Computed values

HSE06 on r2SCAN geometries run on germanium (space group Fd-3m) substitutionally doped with phosphorus to 6.8×10²⁰ atoms/cm³ (1.56 atomic percent), periodic array of neutral dopants, at the undoped r2SCAN lattice, no spin-orbit coupling, conduction band edge taken at L (remark: this method missed its lab check; the band edge that is followed isn't the host's outermost in this method) finished: calculated ΔEg on doping (host-like band edges) = -0.046 eV
optB88-vdW on rev-vdW-DF2 geometries run on (-111) face of bare monoclinic ZrO2, ordered monolayer of the thiol C8H18S (R-SH → RS* + H*, R = octyl, H* on a surface anion), 4.51 molecules per nm², 2 per cell (remark: not checked against measurements; protons moved, so the layer isn't quite the equation's product) finished: ΔE_rxn per molecule (vs uncoated surface + gas, negative if favourable) = -2.00 eV
r2SCAN+rVV10 run on HNMe2 adsorbed on Si(111), with one H on each top Si atom, coverage 0.87 per nm², intact finished: sum of the net atomic Bader charges over the adsorbate = 0.00 e, ΔE_vac on adsorption = -0.32 eV
ωB97X-D3(BJ) run on gaseous CrOCl⁺, triplet, cation of: chlorooxochromium (remark: a ground state's spin is unsure) finished: harm. freq. (mode 1/3, ascending) = 174 cm⁻¹, harm. freq. (mode 2/3, ascending) = 534 cm⁻¹, harm. freq. (mode 3/3, ascending) = 1173 cm⁻¹
r2SCAN-D4//ωB97X-D3(BJ) run on product complex of the gas-phase protolysis IrCp(CO)2 + HI → IrI(CO)2 + CpH, singlet (remark: not checked against measurements) finished: ΔH_298 with respect to the isolated reactants = -51.7 kJ mol⁻¹
HSE06//r2SCAN+rVV10 run on (100)-(2×1) Si0.5Ge0.5 with a single Cl on each dimer atom, after trading 3.3 Cl per nm² for F, removal of one surface atom as SiF(g), 1.23 nm² cell (remark: not checked against measurements; an upper bound; one random arrangement of the alloy) finished: E_removal (easiest site found, any ligands from the surface) = 5.22 eV
optB88-vdW//rev-vdW-DF2 run on TiCl4(g) + 4 SiH3CH3(g) → TiSi2(s) + 2 SiCl2(g) + 4 H2(g) + 4 CH4(g) (remark: this method missed its lab check, putting depositions too far uphill) finished: electronic energy change of the reaction, ΔE = 1.90 eV, reaction free energy ΔG(T = 200 °C, pi = 1 bar for each gas) = -0.80 eV, reaction free energy ΔG(T = 300 °C, pi = 1 bar for each gas) = -1.34 eV, reaction free energy ΔG(T = 400 °C, pi = 1 bar for each gas) = -1.90 eV
HSE06 hybrid DFT run on zinc(II) oxide (ZnO), defect pair of copper replacing zinc and the zinc vacancy, charge -2, spin 1/2, about Cs symmetry, nucleus: O with 1 Cu at 1.92 Å and 3 Zn at 1.94 to 1.98 Å, 1.92 Å from the atom with the most spin finished: spin-up minus spin-down p occupation in the atom's PAW sphere = 0.030 electrons
harmonic transition-state theory on rev-vdW-DF2 run on the reaction SiH3CH3* → CH3* + SiH3* on Si-terminated NbSi2(10-12) (remark: this method missed its lab check on barriers) finished: log10 of the forward rate constant in s⁻¹ at 200 °C = -0.1, log10 of the forward rate constant in s⁻¹ at 300 °C = 2.1, log10 of the forward rate constant in s⁻¹ at 400 °C = 3.7, log10 of the reverse rate coefficient in s⁻¹ per surface site at 300 °C, for unit coverages of the reacting species = -1.0, log10 of the reaction probability per gas-surface collision at 300 °C = -7.2
PBE0-D3(BJ) run on gas-phase reaction Al(EtCp)(CH3)2 → Al(EtCp)(CH3) + CH3 (remark: not checked against measurements) finished: enthalpy of reaction at 298 K = 310.5 kJ mol⁻¹, ΔS_rxn (298 K, 1 bar) = 156 J/(mol K)
HSE06 on r2SCAN geometries run on amorphous In-Ga-Zn oxide (In:Ga:Zn = 2:2:1), O atom (bonded to 1 Ga and 3 Zn at 1.82 to 2.03 Å), defect-free, quenched sample 4 (remark: such values missed their lab check; a learned potential made the glass) finished: ¹⁷O quadrupole coupling C_Q (eQV_zz/h) = -3.05 MHz
r2SCAN + T-matrix and Boltzmann transport run on wurtzite beryllia (P63mc, #186), phosphorus replacing oxygen, neutral, 1 unpaired electron, 1e20 defects/cm³ (remark: this method missed its lab check; leaves out scattering by the defect's spin or reorientation; the change in the bonds probably reaches beyond the atoms calculated) finished: average defect scattering rate of 3 THz phonons from mass contrast alone = 0.15 ns⁻¹, average defect scattering rate of 4 THz phonons from mass contrast alone = 0.51 ns⁻¹, average defect scattering rate of 6 THz phonons from mass contrast alone = 3.7 ns⁻¹, average defect scattering rate of 8 THz phonons from mass contrast alone = 21 ns⁻¹, average defect scattering rate of 12 THz phonons from mass contrast alone = 40 ns⁻¹, average defect scattering rate of 16 THz phonons from mass contrast alone = 45 ns⁻¹
r2SCAN + Landauer transport run on symmetric Σ7 (321)[-111] tilt grain boundary in NiAl (CsCl structure) decorated with Cl on Al sites, 3.26 solute atoms per nm² (remark: this method missed its lab check on pure metals' clean boundaries; the solute changed the boundary's structure; may not be converged) finished: segregation-induced change in GB specific resistance = 0.227 fΩ m², Sharvin-corrected specific resistance = 0.967 fΩ m², average probability of electron reflection = 50.3 %, Landauer conductance per unit cross-sectional area = 0.5201 ×10¹⁵ S/m²
transition-state theory with Eckart tunneling on ωB97M-V//ωB97X-D3(BJ) run on gas-phase reaction Mo(cyclo[CH2CHCHCHCHCHCH])(CO)2 + SiF(OH)(OSiH3)2 → MoH(cyclo[CH2CHCHCHCHCHCH])(OSiF(OSiH3)2)(CO)2, second reactant: a molecular model of a silanol beside a fluoride; surface modeled: silica (remark: not checked against measurements; overstated, as the saddle lies below the reactants) finished: log₁₀ of the rate coefficient in cm³ molecule⁻¹ s⁻¹ at 100 °C in the high-pressure limit = -16.4, log₁₀ of the rate coefficient in cm³ molecule⁻¹ s⁻¹ at 200 °C in the high-pressure limit = -16.7, log₁₀ of the rate coefficient in cm³ molecule⁻¹ s⁻¹ at 300 °C in the high-pressure limit = -16.8, log₁₀ of the rate coefficient in cm³ molecule⁻¹ s⁻¹ at 400 °C in the high-pressure limit = -16.9
r2SCAN meta-GGA run on amorphous In-Ga oxide (In:Ga = 1:1), O atom (bonded to 3 In and 1 Ga; 3.60 Å from the defect) at an O vacancy holding two H (charge +2; as one H on metal and a hydroxyl; the missing O was bonded to 1 In and 2 Ga; nearest metals In at 2.0 Å, Ga at 2.2 Å, Ga at 2.2 Å, Ga at 3.2 Å and In at 3.3 Å) (remark: not checked against measurements; a learned potential made the glass; the structure isn't a minimum in HSE06; without the cell's charged background, about 0.2 eV higher per unit of positive charge; with the core hole its sign may differ) finished: initial-state O 1s core-level binding energy shift relative to the O average in the defect-free film = 0.64 eV, initial-state O 1s core-level binding energy shift relative to the same atom in the defect-free structure = 0.06 eV
r2SCAN meta-GGA run on layer of nitrogen (11.3 atoms/nm²) sandwiched between two (110) surfaces of C11b-type MoSi2, listed from the bottom up, close-packed rows parallel (remark: this method missed its lab check; an idealized interface; the parted faces rebuild; a lower structure may exist) finished: smallest work of separation among the possible fracture planes = 1.98 J/m2
CCSD(T)//ωB97X-D3(BJ) run on the gas-phase dissociative ionization e⁻ + AlF2I → AlFI⁺ + F + 2 e⁻ (remark: not checked against measurements) finished: thermodynamic threshold energy at 0 K = 14.35 eV
r2SCAN meta-GGA run on bulk InAs (F-43m) in which 3.7% of the arsenic sites are occupied by selenium (impurity density 6.6×10²⁰ cm⁻³), periodic array of neutral dopants, at the undoped r2SCAN+rVV10 lattice (remark: not checked against measurements) finished: spin–orbit coupling (SOC) contribution to the Fermi level position above the conduction band bottom for rigid-band filling of the pure host to the same electron density = -0.002 eV
LAK on r2SCAN geometries run on a-In–Ga–Zn–O with cation ratio In:Ga:Zn = 4:1:1, In atom (bonded to 5 O; 3.68 Å from the defect) at an O vacancy (charge 0; the missing O was bonded to 3 In and 1 Zn; nearest metals Zn at 1.9 Å, In at 2.0 Å, In at 2.1 Å, In at 2.3 Å and In at 3.7 Å) (remark: such values missed their lab check, which had only other elements; a learned potential made the glass; it may ionize in a larger cell) finished: quadrupole coupling constant C_Q of ¹¹⁵In = -206 MHz
r2SCAN+rVV10//rev-vdW-DF2 run on the reaction CH2CHCHCH2* → CH2CHCCH2* + H* on Mo(110) (remark: not checked against measurements) finished: ΔE of reaction with adsorbates at infinite separation = -0.62 eV
r2SCAN on r2SCAN+rVV10 geometries run on non-crystalline TiO2, one H2 molecule, at one cell's lowest site, centred 2.57 Å from the nearest atom of the undisturbed glass, closest contact H to O 2.33 Å (remark: not checked against measurements; a learned potential made the glass) finished: insertion energy (from the gas phase, negative when bound) = 0.11 eV
PBE0-D3(BJ) on r2SCAN+rVV10 geometries run on Si52N56H16 model of Si-rich a-SiN:H with 13% hydrogen content, reaction Si-N + NH3 → Si-NH2 + H-N of one molecule with one Si-N bond, at one 1.83 Å bond picked for a low product, with the attacked Si bonded to 3 N and 1 Si, and the leaving N to 3 Si at angles of 114° and 125° to the bond (remark: barely checked against measurements; the glass is a bond-switching model; probably about 0.2 eV too low, to judge by coupled cluster on molecules) finished: relative TS energy ΔETS (w.r.t. the gas-phase reactant and guest-free glass) = 0.44 eV, transition-state energy above the molecule's lowest state beside the bond = 1.16 eV
RPBE-D3//r2SCAN+rVV10 run on NiCp2 adsorbed on α-cristobalite SiO2(101) with 2.4 OSiMe3 and 2.4 OH per nm², coverage 0.61 per nm², reacted: NiC11H13 (with CH3 from the surface, on Si), 2 Ni-C bonds opened (remark: not checked against measurements; one of several forms of this termination; other products may be lower) finished: reactive adsorption energy E_ads vs. gas-phase adsorbate (more negative = stronger binding) = -0.74 eV
harmonic transition-state theory on optB88-vdW//rev-vdW-DF2 run on dissociation of adsorbed SiH4 to adsorbed SiH3 and H on Ru(0001) with 2.5 preadsorbed acetylacetonate ligands per nm², 1.59 nm² cell, acac: acetylacetonate (remark: the same calculation in rev-vdW-DF2 missed its lab check on clean surfaces' barriers; may be too fast, as any rise to the separated fragments isn't counted) finished: log10 of the reverse rate coefficient in s⁻¹ per surface site at 300 °C, for unit coverages of the reacting species = 8.7
dielectric-dependent range-separated hybrid r2SCAN run on germanium atom replacing tin in a free-standing 1T-SnS2 monolayer (remark: depends on the cell's size; such values missed their lab check) finished: trap level Et − Ev (0/−1) = 3.19 eV, trap depth Ec − Et (0/−1) = 0.39 eV, defect level ε(0/-1) with respect to the vacuum level = -4.84 eV
rev-vdW-DF2 run on cyclo[CH2CHCHCHCHCH]* → C6H6* + H* on Cu(111) finished: dTS(C-H), breaking bond = 1.39 Å, absolute value of the transition-state imaginary frequency, frozen slab = 929 cm⁻¹, q_ads(TS), net Bader charge = -0.13 e, ZPVE correction to the forward barrier height = -0.16 eV
r2SCAN meta-GGA run on low-density a-InGaZnO4 (ρ = 4.75 g/cm³), In atom (bonded to 5 O at 2.03 to 2.32 Å), defect-free, quenched sample 4 (remark: such values missed their lab check, which had only other elements; a learned potential made the glass) finished: quadrupole coupling constant C_Q of ¹¹⁵In = 286 MHz, asymmetry ηQ of the quadrupole coupling tensor = 0.61
r2SCAN meta-GGA run on amorphous In-Ga-O with In:Ga = 1:5, Ga atom (bonded to 4 O; 2.72 Å from the defect) at interstitial H (charge -1; as a hydroxyl; nearest metals Ga at 2.5 Å, Ga at 2.5 Å, Ga at 2.7 Å, Ga at 3.0 Å and Ga at 3.1 Å) (remark: not checked against measurements; a learned potential made the glass; metals trap two of the electrons, and in HSE06 such forms are almost never as stable as charge +1; includes a lasting rearrangement of the glass; without the cell's charged background, about 0.2 eV higher per unit of positive charge; with the core hole its sign may differ) finished: initial-state Ga 1s core-level binding energy shift relative to the Ga average in the defect-free film = 0.17 eV, initial-state Ga 1s core-level binding energy shift relative to the same atom in the defect-free structure = -0.08 eV
HSE06 on r2SCAN geometries (VASP) run on gallium(III) arsenide (GaAs) (F-43m, #216), phosphorus at a substitutional arsenic site at the extrinsic stacking fault on the (111) plane, charge 0, relative to its site in the bulk (remark: not checked against measurements) finished: site energy at 1.2 Å from the fault center toward the cation face (cubic stacking) = -0.001 eV, E_site (hexagonal stacking, 2.0 Å from the fault midplane toward the anion face) = 0.006 eV
transition-state theory on optB88-vdW//r2SCAN+rVV10 run on amorphous Si3N4 with 4.3 NH2 and 4.3 NH per nm², reaction N-H* + HfCp(OMe)3 → N-Hf(C5H5)(OMe)2* + MeOH (HfCp(OMe)3 = (cyclopentadienyl)trimethoxohafnium), 1.16 nm² cell, gas at 10 Pa (remark: r2SCAN+rVV10 missed its lab check on sticking probabilities; its edge-sharing tetrahedra may be unusually reactive; one patch of a glass that a learned potential made; the slab has a lower form) finished: log10 of the net rate per site in s⁻¹ at 150 °C, for this reaction in the absence of competing ones = 0.9, log10 of the net rate per site in s⁻¹ at 250 °C, for this reaction in the absence of competing ones = 0.3, log10 of the net rate per site in s⁻¹ at 350 °C, for this reaction in the absence of competing ones = -0.5, log10 of the net rate per site in s⁻¹ at 450 °C, for this reaction in the absence of competing ones = -1.1
r2SCAN with HSE06 band edges run on B4C (Cm), interstitial Ni, with the pure elements as reservoirs (remark: a lower state may be missing; not checked against measurements) finished: midgap formation energy = 2.66 eV, equilibrium charge state for a mid-gap Fermi level = 0.00 e
PBE0-D4//rev-vdW-DF2 run on solid Rh(C5Me5)(cod), molecular crystal, space group P21/c, 4 formula units per primitive cell, hypothetical packing copied from the Co analogue (remark: the same calculation in rev-vdW-DF2 missed its lab check on differences between like compounds; melting and decomposition are ignored; this method overstates metal-organics' vapor pressures, on average over tenfold; a very soft mode may overstate the entropy and pressure) finished: base-10 logarithm of the vapor pressure in Pa at 25 °C = 0.4, base-10 logarithm of the vapor pressure in Pa at 75 °C = 2.7, base-10 logarithm of the vapor pressure in Pa at 125 °C = 4.4, base-10 logarithm of the vapor pressure in Pa at 175 °C = 5.7, sublimation point at 1 Torr = 335 K